* lithium cadmium indium bromide (LiCdInBr4) (P2_1/m, no. 11): r2SCAN+rVV10 number of 4d electrons per cadmium atom in filled states 10, DOS-weighted average of E − E_VBM over occupied Cd 4d states -7.89 eV, number of 5s electrons per indium atom in filled states 1.9, DOS-weighted average of E − E_VBM over occupied In 5s states -2.15 eV, number of 5p electrons per indium atom in filled states 0.8, number of 4p electrons per bromine atom in filled states 5.6
* TaCo2Pd (P4/mmm): r2SCAN meta-GGA number of 5d electrons per tantalum atom in filled states 4.0, tantalum 5d band centre (filled states only, Fermi level at zero) -3.57 eV, number of 3d electrons per cobalt atom in filled states 7.9, cobalt 3d band centre (filled states only, Fermi level at zero) -2.11 eV, number of 4d electrons per palladium atom in filled states 9.1, palladium 4d band centre (filled states only, Fermi level at zero) -4.56 eV
* LiTlScBr5 (C2/c): r2SCAN+rVV10 number of 6s electrons per thallium atom in filled states 2.0, DOS-weighted average of E − E_VBM over occupied Tl 6s states -3.28 eV, number of 6p electrons per thallium atom in filled states 0.8, number of 3d electrons per scandium atom in filled states 1.5, number of 4p electrons per bromine atom in filled states 5.5, DOS-weighted average of E − E_VBM over occupied Br 4p states -1.73 eV
* nickel gallium boride (Ni12GaB5) (Immm, no. 71): r2SCAN meta-GGA number of 2p electrons per boron atom in filled states 2.7, boron 2p band centre (filled states only, Fermi level at zero) -5.44 eV
* Fe-Rh-Al compound Fe2Rh5Al (Pbam, no. 55): r2SCAN meta-GGA number of 3d electrons per iron atom in filled states 6.4, iron 3d band centre (filled states only, Fermi level at zero) -3.65 eV, number of 4d electrons per rhodium atom in filled states 8.4, rhodium 4d band centre (filled states only, Fermi level at zero) -2.67 eV, number of 3p electrons per aluminum atom in filled states 2.2, aluminum 3p band centre (filled states only, Fermi level at zero) -3.83 eV
* V-W-Al compound V5W2Al (I4/mmm, no. 139): r2SCAN meta-GGA number of 3d electrons per vanadium atom in filled states 3.9, vanadium 3d band centre (filled states only, Fermi level at zero) -1.49 eV, number of 5d electrons per tungsten atom in filled states 5.1, tungsten 5d band centre (filled states only, Fermi level at zero) -2.22 eV, number of 3p electrons per aluminum atom in filled states 2.7, aluminum 3p band centre (filled states only, Fermi level at zero) -2.76 eV
* Y6Ru5In (Cmmm): r2SCAN meta-GGA number of 5p electrons per indium atom in filled states 2.2, indium 5p band centre (filled states only, Fermi level at zero) -2.14 eV
* lanthanum gold tin germanide (La2Au2SnGe) (P3m1, no. 156): r2SCAN meta-GGA number of 4p electrons per germanium atom in filled states 3.1, germanium 4p band centre (filled states only, Fermi level at zero) -2.70 eV
* Ti2Sn(PO4)3 (R-3c, no. 167): r2SCAN+U number of 3p electrons per phosphorus atom in filled states 1.0, DOS-weighted average of E − E_VBM over occupied P 3p states -7.89 eV, number of 2p electrons per oxygen atom in filled states 5.0, DOS-weighted average of E − E_VBM over occupied O 2p states -5.65 eV
* La-Cu-Zn compound LaCuZn (C2/m, no. 12): r2SCAN meta-GGA number of 5d electrons per lanthanum atom in filled states 2.7, lanthanum 5d band centre (filled states only, Fermi level at zero) -2.07 eV, number of 4f electrons per lanthanum atom in filled states 0.2, lanthanum 4f band centre (filled states only, Fermi level at zero) -1.45 eV, number of 3d electrons per copper atom in filled states 9.7, copper 3d band centre (filled states only, Fermi level at zero) -3.18 eV
* C16H26Co2O4P2 (P-1, no. 2): r2SCAN+rVV10 number of 3d electrons per cobalt atom in filled states 7.8, DOS-weighted average of E − E_VBM over occupied Co 3d states -1.93 eV, number of 1s electrons per hydrogen atom in filled states 0.6, DOS-weighted average of E − E_VBM over occupied H 1s states -6.00 eV, number of 2p electrons per carbon atom in filled states 3.0, DOS-weighted average of E − E_VBM over occupied C 2p states -5.61 eV
* calcium platinum boride (CaPt12B6) (R-3m, no. 166): r2SCAN meta-GGA number of 5d electrons per platinum atom in filled states 8.9, platinum 5d band centre (filled states only, Fermi level at zero) -3.98 eV, number of 2p electrons per boron atom in filled states 2.5, boron 2p band centre (filled states only, Fermi level at zero) -5.36 eV
* BAsO3 (P2_1/c, no. 14): r2SCAN+rVV10 number of 2p electrons per oxygen atom in filled states 4.9, DOS-weighted average of E − E_VBM over occupied O 2p states -3.72 eV
* samarium platinum silicide (SmPt2Si2) (P4/nmm, no. 129): r2SCAN meta-GGA number of 5d electrons per samarium atom in filled states 2.3, samarium 5d band centre (filled states only, Fermi level at zero) -2.91 eV, number of 5d electrons per platinum atom in filled states 8.9, platinum 5d band centre (filled states only, Fermi level at zero) -4.49 eV, number of 3p electrons per silicon atom in filled states 2.8, silicon 3p band centre (filled states only, Fermi level at zero) -4.23 eV
* scandium gold germanide (ScAuGe) (P6_3mc, no. 186): r2SCAN meta-GGA number of 3d electrons per scandium atom in filled states 1.9, scandium 3d band centre (filled states only, Fermi level at zero) -3.10 eV, number of 5d electrons per gold atom in filled states 9.5, gold 5d band centre (filled states only, Fermi level at zero) -6.21 eV, number of 4s electrons per germanium atom in filled states 1.5, germanium 4s band centre (filled states only, Fermi level at zero) -9.83 eV
* Sc-Mo-Rh compound ScMoRh6 (P4/mmm, no. 123): r2SCAN meta-GGA number of 3d electrons per scandium atom in filled states 1.8, scandium 3d band centre (filled states only, Fermi level at zero) -2.57 eV, number of 4d electrons per molybdenum atom in filled states 5.0, molybdenum 4d band centre (filled states only, Fermi level at zero) -3.22 eV, number of 4d electrons per rhodium atom in filled states 8.2, rhodium 4d band centre (filled states only, Fermi level at zero) -2.87 eV
* gadolinium ruthenium boride (GdRu4B4) (I4_1/acd, no. 142): r2SCAN meta-GGA number of 5d electrons per gadolinium atom in filled states 2.0, gadolinium 5d band centre (filled states only, Fermi level at zero) -3.00 eV, number of 4f electrons per gadolinium atom in filled states 7.1, gadolinium 4f band centre (filled states only, Fermi level at zero) -4.35 eV, number of 4d electrons per ruthenium atom in filled states 7.2, ruthenium 4d band centre (filled states only, Fermi level at zero) -2.80 eV
* C6H4BrN3O4 (P2_1/c, no. 14): r2SCAN+rVV10 number of 2p electrons per nitrogen atom in filled states 2.5, DOS-weighted average of E − E_VBM over occupied N 2p states -7.08 eV, number of 4p electrons per bromine atom in filled states 5.0, DOS-weighted average of E − E_VBM over occupied Br 4p states -2.55 eV
* lanthanum copper nitride (La2CuN2) (I4/mmm, no. 139): r2SCAN meta-GGA number of 2p electrons per nitrogen atom in filled states 4.0, nitrogen 2p band centre (filled states only, Fermi level at zero) -3.36 eV
* Y-Co-Ga compound Y11Co4Ga9 (Cmmm, no. 65): r2SCAN meta-GGA number of 4p electrons per gallium atom in filled states 2.3, gallium 4p band centre (filled states only, Fermi level at zero) -2.07 eV
* Zr-Ti-Ir-Bi compound ZrTiIr2Bi2 (Pm, no. 6): r2SCAN meta-GGA number of 4d electrons per zirconium atom in filled states 3.0, DOS-weighted average of E − E_VBM over occupied Zr 4d states -2.21 eV, number of 3d electrons per titanium atom in filled states 2.8, DOS-weighted average of E − E_VBM over occupied Ti 3d states -1.61 eV, number of 5d electrons per iridium atom in filled states 8.1, DOS-weighted average of E − E_VBM over occupied Ir 5d states -2.75 eV
* C7H7KO6S (P-1, no. 2): r2SCAN+rVV10 number of 2p electrons per oxygen atom in filled states 4.8, DOS-weighted average of E − E_VBM over occupied O 2p states -3.33 eV, number of 3p electrons per sulfur atom in filled states 1.5, DOS-weighted average of E − E_VBM over occupied S 3p states -6.62 eV
* Ir-Zn-In compound Ir3ZnIn2 (P4/mmm, no. 123): r2SCAN meta-GGA number of 5d electrons per iridium atom in filled states 8.3, iridium 5d band centre (filled states only, Fermi level at zero) -2.66 eV, number of 3d electrons per zinc atom in filled states 10, zinc 3d band centre (filled states only, Fermi level at zero) -7.14 eV, number of 5s electrons per indium atom in filled states 1.0, indium 5s band centre (filled states only, Fermi level at zero) -7.30 eV
* Ti2WB6 (P6/mmm): r2SCAN meta-GGA number of 3d electrons per titanium atom in filled states 2.9, titanium 3d band centre (filled states only, Fermi level at zero) -3.71 eV, number of 5d electrons per tungsten atom in filled states 4.8, tungsten 5d band centre (filled states only, Fermi level at zero) -4.90 eV, number of 2p electrons per boron atom in filled states 2.6, boron 2p band centre (filled states only, Fermi level at zero) -6.29 eV
* K2Sc2P2O (I4/mmm, no. 139): r2SCAN meta-GGA number of 3p electrons per potassium atom in filled states 6.0, DOS-weighted average of E − E_VBM over occupied K 3p states -14.42 eV, number of 3d electrons per scandium atom in filled states 1.6, DOS-weighted average of E − E_VBM over occupied Sc 3d states -2.91 eV, number of 3p electrons per phosphorus atom in filled states 4.4, DOS-weighted average of E − E_VBM over occupied P 3p states -1.61 eV
* iron ruthenium oxide (FeRuO4) (I4_1md, no. 109): r2SCAN+U number of 3d electrons per iron atom in filled states 5.6, DOS-weighted average of E − E_VBM over occupied Fe 3d states -6.32 eV, number of 4d electrons per ruthenium atom in filled states 5.6, DOS-weighted average of E − E_VBM over occupied Ru 4d states -4.57 eV, number of 2p electrons per oxygen atom in filled states 4.9, DOS-weighted average of E − E_VBM over occupied O 2p states -3.82 eV
* C8H7NO6 (P21/m): r2SCAN+rVV10 number of 2p electrons per carbon atom in filled states 2.4, DOS-weighted average of E − E_VBM over occupied C 2p states -5.39 eV, number of 1s electrons per hydrogen atom in filled states 0.6, DOS-weighted average of E − E_VBM over occupied H 1s states -6.67 eV, number of 2p electrons per oxygen atom in filled states 4.7, DOS-weighted average of E − E_VBM over occupied O 2p states -3.46 eV
* Ra2LuRuO6 (Fm-3m): r2SCAN meta-GGA number of 2p electrons per oxygen atom in filled states 5.1, DOS-weighted average of E − E_VBM over occupied O 2p states -2.48 eV
* VZnGa (P4/nmm): r2SCAN meta-GGA number of 3d electrons per vanadium atom in filled states 4.0, vanadium 3d band centre (filled states only, Fermi level at zero) -1.32 eV, number of 3d electrons per zinc atom in filled states 10, zinc 3d band centre (filled states only, Fermi level at zero) -7.77 eV, number of 4s electrons per gallium atom in filled states 1.3, gallium 4s band centre (filled states only, Fermi level at zero) -6.81 eV
* Hf-Mn-In compound Hf2Mn2In (Cmmm, no. 65): r2SCAN meta-GGA number of 5d electrons per hafnium atom in filled states 3.2, hafnium 5d band centre (filled states only, Fermi level at zero) -2.19 eV, number of 3d electrons per manganese atom in filled states 5.6, manganese 3d band centre (filled states only, Fermi level at zero) -2.87 eV, number of 5s electrons per indium atom in filled states 1.1, indium 5s band centre (filled states only, Fermi level at zero) -6.28 eV
* zirconium nickel palladium arsenide (Zr3Ni3PdAs4) (Pm, no. 6): r2SCAN meta-GGA number of 4d electrons per zirconium atom in filled states 3.1, zirconium 4d band centre (filled states only, Fermi level at zero) -2.97 eV, number of 3d electrons per nickel atom in filled states 8.9, nickel 3d band centre (filled states only, Fermi level at zero) -2.15 eV, number of 4d electrons per palladium atom in filled states 9.1, palladium 4d band centre (filled states only, Fermi level at zero) -4.13 eV
* La-Ir-In compound LaIrIn (P-62m, no. 189): r2SCAN meta-GGA number of 5s electrons per indium atom in filled states 1.1, indium 5s band centre (filled states only, Fermi level at zero) -5.79 eV, number of 5p electrons per indium atom in filled states 2.0, indium 5p band centre (filled states only, Fermi level at zero) -2.82 eV